M11-L run on SrCaN4 in C2 finished: calculated band gap = 0.00 eV
r2SCAN+SOC run on Sc4Ag2ZnAl in R-3m finished: calculated band gap = 0.00 eV
PBEsol run on YbFe2O4 in C2/m (remark: 4f levels left out) finished: calculated band gap = 0.00 eV [measured: YbFe2O4 (R-3m): optical gap = 0.1 eV (approximate, linear extrapolation of absorption coefficient, ~50 nm film on YSZ (111), optical absorption edge extrapolation)]
M06-SX run on Rb2CsNbO4 in I-42m finished: calculated band gap = 5.03 eV